Computed values

r2SCAN gives CdS [F-43m, no. 216] (under uniaxial tension along [110], all other stress components relaxed) a bond distance r_Cd–S (bond with the largest elongation, ε_tensile = 12.5%) of 2.609 Å, a bond distance r_Cd–S (bond with the largest elongation, ε_tensile = 15%) of 2.626 Å, a bond distance r_Cd–S (bond with the largest elongation, ε_tensile = 17.5%) of 2.639 Å, a bond distance r_Cd–S (bond with the largest elongation, ε_tensile = 20%) of 2.652 Å and a bond distance r_Cd–S (bond with the largest elongation, ε_tensile = 22.5%) of 2.656 Å.